First-principles data

formula & functional & remark & result \\
\hline
hexagonal TaSi₂ (0001) grown on rhombohedral Sb₂Te₂Se (0001) & r2SCAN+rVV10 & this method failed a lab check: work of separation & work of separation 0.91 J/m² \\
a-P₀.₆Hf₀.₄O₂.₃/4H-SiC heterojunction & r2SCAN with hybrid band edges & a learned potential made the glass & hole barrier 2.446 eV \\